We ran r2SCAN+rVV10 with HSE06 band edges on Sb_Cd in ordered Mg0.75Cd0.25Te [P-43m] (ordered alloy, under the most favorable growth conditions for the defect, Δμ_Sb = 0 eV and Δμ_Cd = -0.81 eV relative to the elemental phases) (remark: not checked against measurements) and found that its formation energy with Fermi level in mid gap is 1.36 eV.